Computed values

formula & space group & functional & result \\
\hline
MnHC2O3 & P21/c & r2SCAN & largest sphere-integrated spin magnetic moment 4.15 μB; energy of the most stable non-altermagnetic spin configuration with respect to the most stable altermagnetic one -12 meV per magnetic atom \\
Tm2(C2O4)3·6H2O & P-1 & r2SCAN+rVV10 & bulk modulus B_0 40 GPa \\
Rb4Y3SbS8 & R-3m & r2SCAN+rVV10 & ab-plane effective electron mass 0.66 mₑ; effective mass of electrons along the crystallographic c axis 0.73 mₑ \\
TiTa3Fe8 & R3m & r2SCAN & bulk modulus B_0 183 GPa \\
CuCr4VSe8 & F-43m & r2SCAN & mean Bader charge on copper atoms 0.48 e; mean Bader charge on chromium atoms 1.26 e; mean Bader charge on vanadium atoms 1.38 e; mean Bader charge on selenium atoms -0.86 e \\
MnSbPoO6 & Cc & r2SCAN+U & enthalpy of formation -1.6 eV atom⁻¹ \\
ordered Zr0.5Ti0.5Si & Pmn21 & r2SCAN & unscreened Drude plasma energy 2.58 eV; energy of the lowest-lying plasmon 18.45 eV; α_s (opaque sample) 46 %; luminous transmittance of a 10 nm thick film 26 %; bandwidth of hyperbolic dispersion 0.00 eV; mean imaginary part of the interband dielectric function from 800 to 2500 nm 40 \\
Ti4TaFe & C2/m & r2SCAN & total magnetic moment per atom 0.1 Bohr magnetons per atom \\
Sc6BiAs2S3 & C2/m & r2SCAN & enthalpy of formation -1.7 eV atom⁻¹ \\
UIrAl & P-62m & r2SCAN & ω_p 0.98 eV; Fermi-surface rms average of v_F 1.12 ×10⁵ m/s; ρ·λ 64.8 ×10⁻¹⁶ Ω m²; min. plasma freq. 0.88 eV; ω_p,max 1.15 eV; ρλ product along the best axis 45.7 ×10⁻¹⁶ Ω m² \\
YAu2Ga & R-3m & r2SCAN & principal EFG component V_zz at the Y site -0.25 ×10²¹ V/m²; EFG asymmetry (Y) 0.00; principal EFG component V_zz at the Ga site 5.92 ×10²¹ V/m²; EFG asymmetry (Ga) 0.00; magnitude of e²qQ/h at the Ga site 24.5 MHz; highest pure quadrupole resonance frequency of gallium 12.2 MHz \\
TlCrHfSe4 & P2/m & r2SCAN+rVV10 shifted to the HSE06 gap & long-wavelength refractive index 3.01; electronic part of the relative permittivity (ε_el) 9.07; 589 nm refractive index 3.42; static electronic birefringence 0.258; optical anisotropy Δn (589 nm) 0.357; photon energy at which the direct absorption coefficient reaches 1 μm⁻¹ 1.39 eV \\